DFT results

crystal  symmetry  theory  largest Bi–ligand distance in the first coordination shell [angstrom]
Ba2ZnAsBi  #46  GGA-PBE  2.905